DFT results

Q: What does DFT-LDA give for InY₃N (Pm3̄m)?
A: The DOS near EF (about ±0.2 eV) is 0.362 states/eV per atom.

Q: What does r2SCAN meta-GGA give for AlHf₂B₆ (P6/mmm)?
A: The DOS near EF (about ±0.2 eV) is 0.133 states/eV per atom.

Task: estimate the HSE06 hybrid DFT result for MnFe2Ru (I4/mmm).
Answer: DOS near EF (about ±0.2 eV) 0.913 states/eV per atom and average vF 4.113 10⁵ m/s

Task: estimate the HSE06 hybrid DFT result for Sr2Ga2Al (Immm).
Answer: DOS near EF (about ±0.2 eV) 0.515 states/eV per atom, Hill shear modulus 18.09 GPa, E_VRH 46.47 GPa, νH 0.284, aggregate compressional wave velocity VP 3.875 km/s and transverse wave speed cT in a polycrystalline solid 2.127 km/s